When tetragonal Ti2In3 [No. 83] is calculated with r²SCAN, the lattice constant a is 6.765 Å and the lattice constant c is 4.313 Å.